We ran DFT (r2SCAN) on Y on C's site in C (Fd-3m) (charge +1) (remark: rough, as its electronic state depends on the k-points; its structure depends on the supercell's size) and found that its displacement of Y from the lattice site is 0.27 Å.

When a substitutional Y impurity at the In site in wurtzite indium nitride (P6_3mc) (zero net charge) is calculated with DFT (r2SCAN), the displacement of Y from the lattice site is 0.03 Å.